| Crystal | Case | Theory | Remark | Result |
|---|---|---|---|---|
| a-HfO₂ with an OH site density of 6.7 sites/nm² | HfCl4 adsorbed on a full inhibitor layer of 1,2-ethanedithiol (bound by ethanedithiol + OH* → C2H5S2* + H2O; 3.3 per nm²), less one molecule per cell,, 1.19 nm² cell | transition-state theory on rev-vdW-DF2//r2SCAN+rVV10 | not checked against measurements; one patch of a glass that a learned potential made; with estimated vibrations | Arrhenius activation energy of molecular desorption (250 °C) 1.09 eV; log10 of the rate constant of molecular desorption in s⁻¹ (150 °C) 4.7; log10 of the rate constant of molecular desorption in s⁻¹ (250 °C) 7.2; log10 of the rate constant of molecular desorption in s⁻¹ (350 °C) 8.9 |
| clean W(110) surface | tris(dimethylamino)silane adsorbed on a full inhibitor layer of aniline (bound by aniline → C6H6N* + ½ H2; 2.7 per nm²), less one molecule per cell,, 1.48 nm² cell | transition-state theory on optB88-vdW//r2SCAN+rVV10 | not checked against measurements; with estimated vibrations | Arrhenius activation energy of molecular desorption (250 °C) 1.07 eV; log10 of the rate constant of molecular desorption in s⁻¹ (150 °C) 5.6; log10 of the rate constant of molecular desorption in s⁻¹ (250 °C) 8.1; log10 of the rate constant of molecular desorption in s⁻¹ (350 °C) 9.7 |
| clean Ru(0001) surface | H2O adsorbed on a full inhibitor layer of butanoic acid (bound by nPrCOOH → C4H7O2* + ½ H2; 6.3 per nm²), 1.57 nm² cell | transition-state theory on optB88-vdW//r2SCAN+rVV10 | r2SCAN+rVV10 missed its lab check on layers' densities and losses; includes a rearrangement of the surface | Arrhenius activation energy of molecular desorption (250 °C) 0.70 eV; log10 of the rate constant of molecular desorption in s⁻¹ (150 °C) 9.0; log10 of the rate constant of molecular desorption in s⁻¹ (250 °C) 10.6; log10 of the rate constant of molecular desorption in s⁻¹ (350 °C) 11.6; log10 of the rate constant of molecular desorption in s⁻¹ (450 °C) 12.4 |
| a-SiO₂ with an OH site density of 4.1 sites/nm² | tetrakis(dimethylamido)hafnium adsorbed on a full inhibitor layer of (dimethylamino)dimethyl(octyl)silane (bound by SiMe2(nOct)(NMe2) + H* → SiC10H23* + C2H7N; 2.8 per nm²), 1.45 nm² cell | transition-state theory on ωB97M-V//r2SCAN+rVV10 | not checked against measurements; one patch of a glass that a learned potential made; the slab has a lower form; with estimated vibrations | Arrhenius activation energy of molecular desorption (250 °C) 1.05 eV; log10 of the rate constant of molecular desorption in s⁻¹ (150 °C) 6.5; log10 of the rate constant of molecular desorption in s⁻¹ (250 °C) 9.0; log10 of the rate constant of molecular desorption in s⁻¹ (350 °C) 10.6 |
| bare TiN(100) surface | tricarbonyl(trimethylenemethane)ruthenium adsorbed on a full inhibitor layer of 1,3-diisopropylimidazol-2-ylidene (bound by IiPr → C9H15N2* + ½ H2; 1.7 per nm²), less one molecule per cell,, 1.78 nm² cell | transition-state theory on optB88-vdW//r2SCAN+rVV10 | not checked against measurements; with estimated vibrations | Arrhenius activation energy of molecular desorption (250 °C) 1.36 eV; log10 of the rate constant of molecular desorption in s⁻¹ (150 °C) 3.5; log10 of the rate constant of molecular desorption in s⁻¹ (250 °C) 6.6; log10 of the rate constant of molecular desorption in s⁻¹ (350 °C) 8.7 |